compound	system	theory	remark	log10(ν / s⁻¹) of the reaction out of the adsorbed state at 250 °C	decadic logarithm of the rate coefficient in s⁻¹ for reaction out of the adsorbed state at 250 °C
bare TiN(100)	reaction [C2H6N]* + Mo(C6H6)2 → [C2H6N]Mo(C6H6)* + C6H6 at a full inhibitor layer of bis(dimethylamino)dimethylsilane (bound by SiMe2(NMe2)2 → SiC4H12N* + C2H6N*; 1.1 per nm²), less one molecule per cell,, 1.78 nm² cell, gas at 10 Pa	transition-state theory on r²SCAN+rVV10	not checked against measurements; from a constrained structure, not a true saddle; its electronic state is in doubt; with estimated vibrations	12.7	-9.9
monoclinic ZrO2(-111), hydroxylated (4.5 bridging OH per nm²)	reaction SiMe3(NMe2) → SiMe3* + NMe2* (SiMe3(NMe2) = (dimethylamino)trimethylsilane), 1.33 nm² cell, gas at 10 Pa	transition-state theory on r²SCAN+rVV10	this method missed its lab check on sticking probabilities; includes a rearrangement of the surface; the saddle may be that of another motion; with estimated vibrations	12.2	-0.4
a-HfO2 slab with 6.7 surface OH per nm²	reaction Hf(NMe2)4 → HfC8H24N4(H)* (in which the surface's O-H bond parts, with what it took from the surface in brackets; Hf(NMe2)4 = tetrakis(dimethylamido)hafnium) at a full inhibitor layer of butylphosphonic acid (bound by BuPO3H2 + OH* → PC4H10O3* + H2O; 3.3 per nm²), less one molecule per cell,, 1.19 nm² cell, gas at 10 Pa	transition-state theory on r²SCAN+rVV10	not checked against measurements; from a constrained structure, not a true saddle; one patch of a glass that a learned potential made; with estimated vibrations	9.9	9.5
pristine Ru(0001)	reaction [C5HF6O2]* + RuO4 → [C5HF6O2]O2RuO2* at a full inhibitor layer of hexafluoroacetylacetone (enol) (bound by Hhfac → C5HO2F6* + ½ H2; 2.5 per nm²), 1.57 nm² cell, gas at 10 Pa	transition-state theory on r²SCAN+rVV10	not checked against measurements; with estimated vibrations	11.4	3.4
bare Mo(110)	reaction [C4H7O]* + Ru(tmm)(CO)3 → [C4H7O]Ru(tmm)(CO)2* + CO (Ru(tmm)(CO)3 = tricarbonyl(trimethylenemethane)ruthenium) at a full inhibitor layer of butanal (bound by butanal → C4H7O* + ½ H2; 5.9 per nm²), 1.54 nm² cell, gas at 10 Pa	transition-state theory on r²SCAN+rVV10	not checked against measurements; a structure isn't fully relaxed; from a constrained structure, not a true saddle; with estimated vibrations	10.6	-36.0
pristine W(110)	reaction SiMe3(NHSiMe3) → hmds* + H* (by N-H scission; SiMe3(NHSiMe3) = hexamethyldisilazane), 1.13 nm² cell, gas at 10 Pa	transition-state theory on r²SCAN+rVV10	this method missed its lab check on sticking probabilities; with estimated vibrations	12.4	6.8
pristine Cu(111)	reaction Ru(tmm)(CO)3 → Ru(CO)3* + tmm* (Ru(tmm)(CO)3 = tricarbonyl(trimethylenemethane)ruthenium) at a full inhibitor layer of hexanethiol (bound by HexSH → C6H13S* + ½ H2; 6.1 per nm²), less one molecule per cell,, 1.48 nm² cell, gas at 10 Pa	transition-state theory on r²SCAN+rVV10	not checked against measurements; a surface atom is drawn up, over an unknown barrier; from a constrained structure, not a true saddle; with estimated vibrations	13.3	-24.2
SiOCH, modeled as methylated amorphous SiO2 with 2.8 Si-CH3 and 1.4 OH per nm²	reaction Hthd → thd* + H* (by O-H scission, opening one of the surface's Si-O bonds; Hthd = 2,2,6,6-tetramethyl-3,5-heptanedione (enol)), 1.45 nm² cell, gas at 10 Pa	transition-state theory on r²SCAN+rVV10	this method missed its lab check on sticking probabilities; one patch of a glass that a learned potential made; the slab may have a lower form; with estimated vibrations	11.8	-4.4